{"formula": "MgN2O4Zr3", "sg": "P1", "case": "(121)-oriented surface", "xc": "r2SCAN", "specific surface energy [J m⁻²]": 1.5}
{"formula": "V7Mn8Ge", "sg": "Pm-3m", "xc": "r2SCAN", "maximum on-site magnetic moment [μB]": 2.87, "saturation magnetization [T]": 0.29, "Fermi-level spin polarization magnitude [%]": 53}
{"formula": "NbW3O8", "sg": "Pmmm", "xc": "r2SCAN+U", "ρ_calc [g/cm^3]": 9.08, "DOS at the Fermi level [per eV per atom]": 0.156}
{"formula": "As2Ga3GeNi6", "sg": "Pmn21", "case": "(001)-oriented surface, nonmagnetic calculation", "xc": "r2SCAN", "specific surface energy [J m⁻²]": 1.5}